compound	system	method	remark	energy difference ΔE (two hydroxyls minus intact molecule) [eV]
one added water molecule (whole or as two hydroxyls) in amorphous Ga-Zn oxide (Ga:Zn = 1:5)	at a site beside a void where it rests at charge 0 as two hydroxyls, with O bonded to Zn at 1.94 Å, Zn at 2.01 Å, Zn at 2.36 Å, and O bonded to Zn at 2.12 Å, Zn at 2.13 Å, Zn at 2.14 Å	DD-PBE0	a learned potential made the glass; not checked against measurements, and a related check on crystals missed; one site in one model	-0.77
one extra H2O molecule (intact or dissociated into two OH groups) in a-InGaZnO4 (cooling rate 270 K/ps)	at a site beside a void where it rests at charge 0 as two hydroxyls, with O bonded to Ga at 1.88 Å, In at 2.14 Å, and O bonded to Ga at 1.90 Å, In at 2.24 Å	HISS	a learned potential made the glass; not checked against measurements, and a related check on crystals missed; one site in one model; includes a lasting rearrangement of the glass	-0.46
one added water molecule (whole or as two hydroxyls) in amorphous In-Zn oxide (In:Zn = 1:5)	at a site beside a void where it rests at charge 0 as two hydroxyls, with O bonded to Zn at 1.94 Å, Zn at 1.98 Å, Zn at 2.30 Å, and O bonded to Zn at 1.97 Å, Zn at 2.16 Å, Zn at 2.22 Å	r²SCAN	a learned potential made the glass; not checked against measurements, and a related check on crystals missed; one site in one model	-1.03
one added water molecule (whole or as two hydroxyls) in amorphous In-Ga oxide (In:Ga = 2:1)	at a site beside a void where it rests at charge 0 as two hydroxyls, with O bonded to In at 2.12 Å, In at 2.27 Å, In at 2.50 Å, and O bonded to Ga at 1.99 Å, In at 2.12 Å	HSE	a learned potential made the glass; not checked against measurements, and a related check on crystals missed; one site in one model	-0.39
absorbed moisture (a single H2O, molecular or as two -OH groups) in amorphous indium-gallium-zinc oxide with a metal atom ratio of 10:1:1	at a site beside a void where it rests at charge 0 as two hydroxyls, with O bonded to Zn at 2.11 Å, In at 2.16 Å, In at 2.26 Å, and O bonded to Zn at 2.10 Å, In at 2.14 Å, In at 2.39 Å	DD-PBE0	a learned potential made the glass; not checked against measurements, and a related check on crystals missed; one site in one model; includes a lasting rearrangement of the glass	-1.00
one added water molecule (whole or as two hydroxyls) in amorphous Ga-Zn oxide (Ga:Zn = 2:1)	at a site beside a void where it rests at charge 0 as two hydroxyls, with O bonded to Zn at 1.99 Å, Zn at 2.00 Å, Zn at 2.18 Å, and O bonded to Zn at 2.01 Å, Zn at 2.04 Å, Ga at 2.12 Å	HISS	a learned potential made the glass; not checked against measurements, and a related check on crystals missed; one site in one model	-1.25
one added water molecule (whole or as two hydroxyls) in amorphous In-Ga oxide (In:Ga = 3:1)	at a site beside a void where it rests at charge 0 as two hydroxyls, with O bonded to Ga at 2.17 Å, In at 2.21 Å, In at 2.29 Å, and O bonded to In at 2.16 Å, In at 2.19 Å, In at 2.35 Å	r²SCAN	a learned potential made the glass; not checked against measurements, and a related check on crystals missed; one site in one model	-1.76
one added water molecule (whole or as two hydroxyls) in amorphous In-Zn oxide (In:Zn = 2:1)	at a site beside a void where it rests at charge 0 as two hydroxyls, with O bonded to Zn at 1.94 Å, In at 2.24 Å, and O bonded to Zn at 2.10 Å, In at 2.21 Å, In at 2.25 Å	DD-PBE0	a learned potential made the glass; not checked against measurements, and a related check on crystals missed; one site in one model; includes a lasting rearrangement of the glass	-1.37